Computed values

Calculations on cubic Cu₂MgO₄ [Fd-3m, #227] with r²SCAN yield a cell volume per atom of 10.2 Å3/atom.
With r²SCAN, we obtain for monoclinic La₂MnVS₆ [P2₁/c, #14] a cell volume per atom of 21.1 Å3/atom.
With r²SCAN, we obtain for triclinic V₅Mo₂Al₂ [P-1, #2] a cell volume per atom of 14.2 Å3/atom.
Calculations on tetragonal Rh₄CuZn₅ [P4/mmm, #123] with r²SCAN yield a cell volume per atom of 13.2 Å3/atom.
With r²SCAN, we obtain for SrNiSn2 [R-3m] a cell volume per atom of 25.1 Å3/atom.
Calculations on trigonal CaAcPuO₆ [P-31c, #163] with r2SCAN+U yield a cell volume per atom of 16.4 Å3/atom.
With r2SCAN+rVV10, we obtain for monoclinic Gd₂YTe₄ [P2/m, #10] a cell volume per atom of 33.0 Å3/atom.
With r2SCAN+U+rVV10, we obtain for Cs2KCr2Br7 [I4/mmm] a cell volume per atom of 32.2 Å3/atom.
With r²SCAN, we obtain for monoclinic InCrO₄Cl [C2/m, #12] a cell volume per atom of 17.4 Å3/atom.
With r2SCAN+U, we obtain for Cs3NpF6 [C2/m] a cell volume per atom of 25.4 Å3/atom.
With r2SCAN+U, we obtain for triclinic Bi₂CuIrO₆ [P-1, #2] a cell volume per atom of 12.6 Å3/atom.
With r2SCAN+rVV10, we obtain for monoclinic Cs₂CeHo₂Se₆ [C2/m, #12] a cell volume per atom of 34.4 Å3/atom.
With r2SCAN+rVV10, we obtain for rhombohedral KTl₂SbI₆ [R3, #146] a cell volume per atom of 44.7 Å3/atom.
With r²SCAN, we obtain for monoclinic Ba₈PdAgAu₂ [P2/m, #10] a cell volume per atom of 48.8 Å3/atom.
Calculations on tetragonal Hf₂VAuC [P4/mmm, #123] with r²SCAN yield a cell volume per atom of 16.0 Å3/atom.
Calculations on hexagonal Mg₂Ag₅Zn₂ [P-6m2, #187] with r²SCAN yield a cell volume per atom of 16.9 Å3/atom.
Calculations on Rh5Ir4Zn [P4/mmm] with r²SCAN yield a cell volume per atom of 13.9 Å3/atom.
Calculations on orthorhombic PrYbS₃ [Cmcm, #63] with r²SCAN yield a cell volume per atom of 23.6 Å3/atom.
Calculations on tetragonal La₂AgZn₄Al₃ [P-4m2, #115] with r²SCAN yield a cell volume per atom of 20.2 Å3/atom.
With r2SCAN+U, we obtain for Ti2V(PO4)3 [R-3c] a cell volume per atom of 12.3 Å3/atom.
Calculations on monoclinic Ba₃U₂O₇ [C2, #5] with r2SCAN+U yield a cell volume per atom of 18.7 Å3/atom.
Calculations on monoclinic RbZnVCl₆ [C2, #5] with r2SCAN+U+rVV10 yield a cell volume per atom of 27.5 Å3/atom.
With r²SCAN, we obtain for Cs2YPuO6 [Fm-3m] a cell volume per atom of 16.6 Å3/atom.
Calculations on triclinic ordered KFeSe₀.₅S₁.₅ [P1, #1] with r2SCAN+rVV10 yield a cell volume per atom of 24.9 Å3/atom.